Computed values

DFT-LDA run on ordered In0.25Ga0.75Se (P3m1), tellurium dopant on a selenium site (TeSe) (site 4 of 4), 1 of 16 replaced finished: calculated maximum gap around the Fermi energy = 0.449 eV, calculated energy of the lowest unoccupied state relative to the highest occupied state = 0.449 eV